compound & space group & system & method & remark & maximum stable charge state [e] \\
\hline
silicon carbodiimide nitride (Si2CN4) & Aea2, no. 41 & substitutional La on the C site & r2SCAN with HSE06 band edges & a further charge may be stable; this method missed its lab check & 3 \\